Computed values

monoclinic Ti3PbBaO8 (space group Cm)
functional: DD-r2SCANH
calculated bandgap: 4.31 eV